DFT results

* nitrogen at the (110) twist boundary (Σ3) of bcc tungsten, interstitial solute, areal density 1.17 nm⁻²: r²SCAN + Landauer transport (remark: this method missed its lab check on pure metals' clean boundaries; the functionals differ widely on the added resistance; may not be converged) change in specific resistance relative to the clean grain boundary -0.11 fΩ m², resistance–area product (RA) 1.40 fΩ m², average probability of electron reflection 52.9 %, conductance per area from the Landauer formula 0.3786 ×10¹⁵ S/m²
* Mg at the Σ3(111)[1-10] coherent twin boundary in fcc Ir, sitting substitutionally on Ir positions, solute excess counted as 5.21 solute atoms per nm²: PBEsol + Landauer transport (remark: the same calculation in r2SCAN missed its lab check on pure metals' clean boundaries; may not be converged) change in specific resistance relative to the clean grain boundary 0.577 fΩ m², resistance–area product (RA) 0.673 fΩ m², average probability of electron reflection 56.3 %, conductance per area from the Landauer formula 0.8373 ×10¹⁵ S/m²
* fcc Rh Σ9 (114)[1-10] symmetrical tilt grain boundary containing Cl, sitting substitutionally on Rh positions, solute excess counted as 0.82 solute atoms per nm²: PBEsol + Landauer transport (remark: the same calculation in r2SCAN missed its lab check on pure metals' clean boundaries; may not be converged) change in specific resistance relative to the clean grain boundary 0.058 fΩ m², resistance–area product (RA) 0.477 fΩ m², average probability of electron reflection 52.9 %, conductance per area from the Landauer formula 1.109 ×10¹⁵ S/m²
* titanium at the Σ19 (331)[1-10] symmetric tilt grain boundary in fcc aluminum, sitting substitutionally on Al positions, solute excess counted as 5.75 solute atoms per nm²: r²SCAN + Landauer transport (remark: this method missed its lab check on pure metals' clean boundaries; may not be converged) change in specific resistance relative to the clean grain boundary 0.698 fΩ m², resistance–area product (RA) 1.07 fΩ m², average probability of electron reflection 59.5 %, conductance per area from the Landauer formula 0.5555 ×10¹⁵ S/m²
* interstitially N-doped (101) twin boundary in MnP-type NiSi, 0.99 solute atoms/nm²: PBEsol + Landauer transport (remark: the same calculation in r2SCAN missed its lab check on pure metals' clean boundaries; a lower structure may exist; may not be converged) change in specific resistance relative to the clean grain boundary 0.67 fΩ m², resistance–area product (RA) 2.27 fΩ m²
* symmetric Σ9 (221)[1-10] tilt boundary with Co-for-Ru substitution in RuAl (CsCl prototype), 1.25 solute atoms/nm²: r²SCAN + Landauer transport (remark: this method missed its lab check on pure metals' clean boundaries; what a magnetic solute adds depends strongly on the functional; may not be converged) change in specific resistance relative to the clean grain boundary 0.201 fΩ m², resistance–area product (RA) 1.05 fΩ m², average probability of electron reflection 59.2 %, conductance per area from the Landauer formula 0.5631 ×10¹⁵ S/m²
* substitutional Ru on Al sites at the Σ5 (310)[001] STGB in L1₂ Al3Sc, 0.95 solute atoms/nm²: r²SCAN + Landauer transport (remark: this method missed its lab check on pure metals' clean boundaries; may not be converged) change in specific resistance relative to the clean grain boundary 0.040 fΩ m², resistance–area product (RA) 1.83 fΩ m², average probability of electron reflection 51.4 %, conductance per area from the Landauer formula 0.2813 ×10¹⁵ S/m²
* Σ3 (111) symmetric tilt grain boundary about the [1-10] axis in CsCl-type NiAl, with Sn substituting for Al, 1.76 solute atoms/nm²: PBEsol + Landauer transport (remark: the same calculation in r2SCAN missed its lab check on pure metals' clean boundaries; may not be converged) change in specific resistance relative to the clean grain boundary 0.006 fΩ m², resistance–area product (RA) 0.685 fΩ m², average probability of electron reflection 42.6 %, conductance per area from the Landauer formula 0.6220 ×10¹⁵ S/m²
* F at the Σ27 (115)[1-10] symmetric tilt grain boundary in fcc Cu, substituting for Cu, 3.01 solute atoms per nm²: LAK + Landauer transport (remark: the same calculation in r2SCAN missed its lab check on pure metals' clean boundaries; may depend on the cell's size; the solute changed the boundary's structure; may not be converged; the boundary changed form in its last relaxation) change in specific resistance relative to the clean grain boundary 0.228 fΩ m², resistance–area product (RA) 0.352 fΩ m², average probability of electron reflection 28.4 %, conductance per area from the Landauer formula 0.8068 ×10¹⁵ S/m²
* Mn at the (20-21)[1-210] symmetric tilt grain boundary in hcp Ru, substituting for Ru, 1.39 solute atoms per nm²: LDA + Landauer transport (remark: the same calculation in r2SCAN missed its lab check on pure metals' clean boundaries; what a magnetic solute adds depends strongly on the functional; may not be converged) change in specific resistance relative to the clean grain boundary 0.054 fΩ m², resistance–area product (RA) 0.521 fΩ m², average probability of electron reflection 43.9 %, conductance per area from the Landauer formula 0.8425 ×10¹⁵ S/m²
* Ru_Cu substitutional defect at the θ-CuAl2 (211) twin interface, 1.36 solute atoms/nm²: PBEsol + Landauer transport (remark: the same calculation in r2SCAN missed its lab check on pure metals' clean boundaries; may include another fault beside the boundary; may not be converged) change in specific resistance relative to the clean grain boundary 0.096 fΩ m², resistance–area product (RA) 0.963 fΩ m², average probability of electron reflection 48.7 %, conductance per area from the Landauer formula 0.5061 ×10¹⁵ S/m²
* Al substituting for Ti at the (101) twin boundary in C54 TiSi2, 2.49 solute atoms per nm², with a the shortest axis and c the longest: PBEsol + Landauer transport (remark: the same calculation in r2SCAN missed its lab check on pure metals' clean boundaries; may not be converged) change in specific resistance relative to the clean grain boundary 0.404 fΩ m², resistance–area product (RA) 1.37 fΩ m², average probability of electron reflection 46.9 %, conductance per area from the Landauer formula 0.3415 ×10¹⁵ S/m²